First-principles data

barium iron hafnium oxide BaFe₂HfO₆ (R3, no. 146) by PBE -> cell volume per atom 12.7 Å³/atom